Calculated properties

According to r²SCAN+U, a neutral lanthanum vacancy in monazite-type lanthanum chromate(V) (La-rich) has an energy of formation of 9.76 eV. At the DFT (r2SCAN) level, a neutral boron vacancy in dicobalt boride (Co₂B) [I4/mcm, tetragonal] (B-rich) shows an energy of formation of 1.28 eV. At the DFT (r2SCAN) level, a neutral iridium vacancy in Ir₃Sn₇ [Im3̄m, cubic] (Ir-rich) shows an energy of formation of 2.63 eV. According to DFT (r2SCAN), a neutral fluorine vacancy in Cs₂CaF₄ [I4/mmm, tetragonal] (site 4e at 0 0 0.15, F-rich) has an energy of formation of 6.52 eV.